First-principles data

Calculations on InCa5 in P4/mmm, tetragonal with r2SCAN meta-GGA yield a volume of 38.1 Å³/atom.